[r2SCAN] YbNi2As2 (space group I4/mmm), -1% biaxial strain in the (100) plane: E_strain = 2.237 meV atom⁻¹, average in-plane stress (tensile positive) = -2.294 GPa
[PET-MAD-S 1.6 (machine-learned potential)] RbNa2VO4 (space group I-42m): C44 = 18.71 GPa, VRH Poisson's ratio = 0.302, isotropic aggregate VP = 4.797 km/s, speed of sound (shear waves, polycrystal) = 2.557 km/s, Debye temperature ΘD from the average sound velocity = 340.5 K